r2SCAN+rVV10 gives the (102) facet of HfTi₂O₆ (space group #141) a surface energy of 1.07 J/m².
HSE06+D3 gives β-tin monosulfide a net moment of 0.00 μB per atom.
DFT-r2SCAN predicts that Ra₂Sr₂HgSi (space group #11) has a shear modulus of 10 GPa and a Young's modulus of 26 GPa.
DFT-r2SCAN predicts that ReIrB₂ (space group #44) has a volume of 10.5 Å³ per atom.
DFT-PBEsol predicts that AgZn₂Al (space group #166) has a bulk modulus of 97 GPa.
DFT-r2SCAN predicts that the (101) facet of Hf₃Ti₂Nb₅O₁₅N₅ (space group #4) has a surface energy of 1.40 J/m².
DFT-r2SCAN predicts that Zr4O5N2 (space group Aea2) has a density of 5.91 g/cm³, an energy above competing phases of 69 meV/atom and a cohesive energy of 7.30 eV/atom.
r2SCAN, from the Fermi surface gives Hf₃TaN₄ (space group #221) a mean plasma frequency of 9.08 eV.
DFT-r2SCAN predicts that NaMgAlAs₂ (space group #10) has an energy of formation of -0.74 eV per atom.
r2SCAN+rVV10 gives Cs2MgP2O6 (space group R-3m) a calculated band gap of 5.54 eV.
a learned potential, harmonic, on a structure that the potential relaxed and DFT didn't predicts that La₄Ni₂O₉ (space group #134) (element: O) has a lowest optical phonon at Γ (negative if imaginary) by a learned potential of -223 cm⁻¹, a highest phonon at Γ without the LO shift by a learned potential of 600 cm⁻¹, a lowest phonon among the waves that double the cell (negative if imaginary) by a learned potential of -286 cm⁻¹, a most imaginary phonon (negative, or 0 if there is none) by a learned potential of -286 cm⁻¹ and a top of the phonon spectrum by a learned potential of 600 cm⁻¹.
r2SCAN+rVV10 gives BiSbS₃ (space group #160) a volume of 25.3 Å³ per atom.
r2SCAN, from the optical spectrum gives KZn₂O₂ (space group #139) a plasma energy of the free electrons of 3.16 eV.
DFT-r2SCAN gives Mo₂CH (space group #164) a net moment of 0.00 μB per atom.
DFT-HSE06 predicts that zircon-type neodymium phosphate (remark: 4f levels left out) has a calculated least direct gap of 7.50 eV.
DFT-HSE06 predicts that ThV4O12 (space group Pbcn) has a calculated band gap of 4.22 eV.
DFT-HSE06 gives Ba₂BiGaO₆ (space group #225) a calculated least direct gap of 0.31 eV.
DFT-r2SCAN predicts that SrBe₁₅O₁₆ (space group #143) has a net moment of 0.00 μB per atom.
DFT-HSE06 gives BaInGaS₄ (space group #82) a volume of 27.5 Å³ per atom.
DFT-r2SCAN gives the (110) surface of LiErHg2 (space group Fm-3m) a work function of 3.56 eV.
DFT-r2SCAN gives the (10-11) facet of Cu₉Au₅ (space group #166) a surface energy of 1.06 J/m².
Boltzmann equation in r2SCAN+rVV10 gives WMoTe2S2 (space group Pmn21) a share of the lattice thermal conductivity that is tunnelling between modes at 300 K by the Boltzmann equation in r2SCAN of 0.00 % and a mean width of the phonons, as a share of their frequency, in r2SCAN with dispersion forces at 300 K of 0.6 %.
DFT-HSE06 predicts that Sc2Ti2O7 (space group Fd-3m) has a calculated least direct gap of 4.00 eV.
Measurements on BN (P63/mmc) find a band gap of 6.4 eV (hexagonal, approximate). r2SCAN+rVV10 gives boron nitride (BN) (space group #194) a calculated band gap of 3.97 eV.